Calculated properties

At the r²SCAN level, Sc$_{6}$P$_{2}$TeSe$_{3}$ [#12] shows an average Bader charge of Sc of 1.62 e, an average Bader charge of P of -2.02 e, an average Bader charge of Te of -1.32 e and an average Bader charge of Se of -1.46 e.
According to r²SCAN, Y$_{2}$IrSi$_{3}$ [#194] has a n(Y 4d) per atom summed over filled states of 2.1, an Y 4d-band center vs. E$_{F}$ (occupied states) of -2.80 eV, a n(Ir 5d) per atom summed over filled states of 8.2, an Ir 5d-band center vs. E$_{F}$ (occupied states) of -2.99 eV, a n(Si 3p) per atom summed over filled states of 2.9 and a Si 3p-band center vs. E$_{F}$ (occupied states) of -3.70 eV.
According to r²SCAN, AcZrSbO6 [P-31c] has a mean atomic volume of 15.2 Å³/atom.
At the r²SCAN level, TiNb$_{2}$Ir$_{3}$ [#65] shows an interband ε$_{2}$ at 3 eV of 28 and an interband ε$_{2}$ at 5 eV of 15.